We ran DFT-HSE06 on a (100)-oriented surface of monoclinic Zr3Ta2C5 (space group C2/m, no. 12) (18.7 Å film) and found that its DOS within ~0.2 eV of EF is 0.268 states/eV per atom.
When a (100)-oriented surface of orthorhombic Hg3STe2 (space group Imm2, no. 44) (4.5 Å film) is calculated with DFT-HSE06 (remark: doubtful: it includes the strain energy of another functional's geometry), the surface energy per unit area is 0.08 J m-2.
When monoclinic RhSbS3 (space group P2_1/m, no. 11) is calculated with r2SCAN+D3(BJ)+SOC, the cell volume per atom is 20.5 Å³/atom.
We ran MACE-MPA-0 (machine-learned potential) on a neutral gallium vacancy defect (5-fold site) in tetragonal CaNiGa6 (space group P4/mmm, no. 123) (32-atom cell, from the pure elements) and found that its formation enthalpy is 0.71 eV.
We ran DFT-PBEsol on neutral nitrogen in an interstitial position in tetragonal TaPt9Ga2 (space group P4/mmm, no. 123) (24-atom cell) and found that its DOS within ~0.4 eV of EF is 0.449 states/eV per atom.
When the (100) surface of Ti2NiAs (space group P21/m) (9.3 Å film) is calculated with DFT-HSE06 (remark: doubtful: it includes the strain energy of another functional's geometry), the surface energy per unit area is 1.87 J m-2.
When tetragonal TaNi9Si2 (space group P4/mmm, no. 123) is calculated with OFR2, the DOS within ~0.4 eV of EF is 0.476 states/eV per atom.
We ran r2SCAN+SOC on a (100)-oriented surface of orthorhombic TiMo6 (space group Fmmm, no. 69) (7.8 Å film) and found that its DOS within ~0.2 eV of EF is 0.924 states/eV per atom.
We ran DFT (LDA) on an atomically thin sheet of monoclinic SnMoSe4 (space group Cm, no. 8) (1 layer) and found that its theoretical bandgap energy is 0.00 eV.
We ran HISS on cubic NpSb (space group Fm-3m, no. 225) and found that its magnetic moment per atom is 1.86 μB per atom.
We ran DFT-HSE06 on a neutral aluminum vacancy defect (11-fold site) in trigonal RhAl6Ge2 (space group P31m, no. 157) (54-atom cell, from the pure elements) (remark: doubtful: it includes the strain energy of another functional's geometry) and found that its formation enthalpy is 0.63 eV.
We ran DFT-PBEsol on tetragonal CaRhCoP2 (space group I-4m2, no. 119) and found that its min. optical phonon freq. at Γ (imag. as negative) is 139.1 1/cm.
When a neutral silver vacancy defect in rhombohedral Ag2RhCl6 (space group R-3, no. 148) (36-atom cell) is calculated with r2SCAN+D3(BJ), the average outward breathing displacement of the defect's nearest neighbours is -0.003 Å and the greatest distance moved by any host atom is 0.526 Å.
When a rhodium substitutional on tungsten in hexagonal WAl5 (space group P6_322, no. 182) (1 in 8) is calculated with MACE-MPA-0 (machine-learned potential), the energy of substitution is -0.90 eV.
When a (0001)-oriented surface of hexagonal Sr3CoC3N3 (space group P6_3/m, no. 176) (10.7 Å film) is calculated with DFT-PBEsol, the theoretical bandgap energy is 0.34 eV.
We ran DFT-r2SCAN on a neutral Cu interstitial in K2ZnTe2 (space group C2/c) (30-atom cell, from the pure elements) and found that its formation enthalpy is 2.36 eV.
When Sn substituting for As (site 1 of 7) in InAl7As7Sb (space group Cm) (1 in 21) is calculated with DFT-r2SCAN, the energy of substitution is 2.61 eV.
When a nitrogen substitutional on oxygen (next to 1 H and 1 P) in ferroelectric RbH2PO4 (1 in 16) is calculated with WC (remark: doubtful: it includes the strain energy of another functional's geometry), the energy of substitution is 4.73 eV.
We ran WC on N substituting for O (next to 1 Hf and 2 Nb) in HfNb2VO8 (space group Cmmm) (1 in 16) and found that its DOS within ~0.4 eV of EF is 0.349 states/eV per atom, its DOS spin polarization near EF is 82.30 %, its net spin magnetisation per cell is 4.992 μB and its largest single-site spin moment (m_max) is 1.952 μB.
We ran DFT-r2SCAN on a neutral arsenic vacancy defect (site 4 of 5) in tetragonal ordered In0.75Ga0.25As (space group P-4m2, no. 115) (32-atom cell, from the pure elements) and found that its formation enthalpy is 2.49 eV.
When a neutral nitrogen vacancy defect (next to 4 Cr, 1 Mo and 1 Ta) in tetragonal TaMo2CrN2 (space group P4mm, no. 99) (24-atom cell, from the pure elements) is calculated with DFT-PBEsol, the formation enthalpy is 2.27 eV.
We ran r2SCAN+D3(BJ) on an aluminum substitutional on platinum in rhombohedral PtTe (space group R-3m, no. 166) (1 in 14) and found that its energy of substitution is 0.40 eV.
When CdSnAs2 (I-42d) is measured, a = 6.093 Å and the density is 5.72 g/cm³ (chalcopyrite). We ran DFT-PBEsol on chalcopyrite CdSnAs2 (space group I-42d) and found that its lattice parameter along the a axis is 6.096 Å, its c is 11.99 Å, its theoretical density is 5.677 g/cm³, its mean NN distance is 2.624 Å and its average distance from Cd to its 4 nearest neighbors is 2.628 Å.
We ran HSE12 on a (100)-oriented surface of tetragonal ScRhAu2 (space group I4/mmm, no. 139) (9.7 Å film) and found that its DOS within ~0.2 eV of EF is 0.301 states/eV per atom.